Simulation summary

The neutral Cu vacancy in Au$_{2}$Cu$_{3}$ in #166 (supercell of 35 atoms) was studied in r2SCAN, where its average displacement of first-nearest-neighbor atoms away from the defect site equals -0.050 Å and its largest displacement of a host atom equals 0.132 Å.
The neutral Se vacancy (site 4 of 7) in CdZn$_{6}$Se$_{7}$ in #160 (supercell of 42 atoms) was studied in HSE06, where its theoretical largest E$_{g}$ near the Fermi energy equals 1.897 eV and its theoretical energy gap between occupied and unoccupied states equals 1.897 eV.
A neutral native Al interstitial in Sc$_{12}$TiAl$_{3}$ in #123 (32-atom cell, chemical potentials of the pure elements) was studied in HSE06 (remark: doubtful: it includes the strain energy of another functional's geometry), where its ΔE$_{f}$ equals 0.96 eV.
Within HSEsol, Cu$_{2}$CdTiSe$_{2}$Te$_{2}$ in #42 is found to have a theoretical band gap E$_{g}$ of 1.01 eV.
A neutral Ni vacancy in Ca2NiSn2 in C2/m (30-atom cell) was studied in BLYP, where its D(E) averaged from about 0.4 eV below to about 0.4 eV above E$_{F}$ equals 0.564 states/eV per atom.
Within r2SCAN, a Co substitutional on Ca in CaV$_{2}$O$_{5}$ in #11 (on 1 of 4 sublattice sites) is found to have a total magnetization of the cell of 3 μ_B and a maximum local spin moment of 2.497 μ_B.
Cu$_{5}$NiSb$_{2}$ in #139 was studied in PBEsol, where its D(E) averaged from about 0.4 eV below to about 0.4 eV above E$_{F}$ equals 0.381 states/eV per atom and its mixing energy relative to Ni$_{3}$Sb and Cu$_{3}$Sb in the Pm-3m structure equals 2.332 meV per atom.
A Ga substitutional on In in Nb$_{3}$In in #123 (on 1 of 8 sublattice sites) was studied in r2SCAN, where its D(E) averaged from about 0.4 eV below to about 0.4 eV above E$_{F}$ equals 0.619 states/eV per atom.
Within PET-OMat-S (machine-learned potential), the TiCuAl(11-20) surface in #187 (thickness t = 6.3 Å) is found to have a surface energy γ of 1.75 J m⁻².
Within PBEsol, the neutral P vacancy (6-fold site) in MgCr$_{6}$P$_{4}$ in #187 (supercell of 33 atoms) (remark: doubtful) is found to have an average displacement of first-nearest-neighbor atoms away from the defect site of 0.007 Å and a largest displacement of a host atom of 0.138 Å.
HfLi2Au2Hg in Cm was studied in HSE06, where its D(E) averaged from about 0.4 eV below to about 0.4 eV above E$_{F}$ equals 0.293 states/eV per atom.
Ta$_{11}$Nb in #65 was studied in HSE06, where its D(E) averaged from about 0.4 eV below to about 0.4 eV above E$_{F}$ equals 1.075 states/eV per atom.